SnGeN$_{2}$ (I$\bar{4}$2d)
functional: PBE
formation energy per atom: 0.4 eV per atom

silver chromium dioxide (C2/m), at the lattice parameters of NaCrO$_{2}$
functional: RPBE
directional harmonic mean hole mass ⟨1/m$_{h}$*⟩⁻¹: 1.976 m_0
largest local magnetic moment (spin contribution): 2.622 μB

AlBN$_{2}$ (P3m1), at p = 5 GPa
functional: PBE
remark: doubtful
electron band mass: 0.79 m_0

Al$_{2}$GaIn$_{2}$N$_{5}$ (Cm)
functional: PET-MAD-S 1.6 (machine-learned potential)
minimum optical phonon frequency ω$_{min}$ at the Γ point (imaginary modes negative): 94.42 cm^-1

NbZrHf$_{2}$O$_{8}$ (P$\bar{4}$2m)
functional: SevenNet-0 (machine-learned potential)
bulk modulus B$_{0}$: 168 GPa

AlInMn (Fmmm)
functional: PET-OMat-S (machine-learned potential)
minimum optical phonon frequency ω$_{min}$ at the Γ point (imaginary modes negative): 39.52 cm^-1

Si$_{2}$GeN$_{4}$ (P2$_{1}$/m), -2% uniaxial deformation along [100]
functional: HSE06@PBE
theoretical minimum vertical band gap: 5.540 eV

Ga$_{3}$Co (P4$_{2}$/mnm), -1.5% uniaxial deformation along [001]
functional: PBEsol
remark: doubtful: the average over energy may be far from the value at the Fermi level itself, and can even change the other way
electronic density of states near the Fermi level (within about 0.4 eV): 0.329 states/eV per atom